Calculated properties

Crystal & Case & Method & Remark & Core-level O 1s binding-energy shift (relative to its element's mean in the defect-free film) [eV] \\
\hline
amorphous InGaZnO4 (cooled at 270 K/ps) & O atom (neighbours Ga at 1.85 Å (which has 5 O), In at 2.09 Å (6 O), In at 2.11 Å (5 O); 2.78 Å from the defect) at an O vacancy holding two H (charge 0; as two H on metals; the missing O was bonded to 2 In and 2 Zn; nearest metals Zn at 1.8 Å, Zn at 2.0 Å, In at 2.2 Å, Ga at 3.4 Å and Ga at 3.5 Å) & LAK ΔSCF on r2SCAN geometries & not checked against measurements; a learned potential made the glass; includes a lasting rearrangement of the glass & -0.79 \\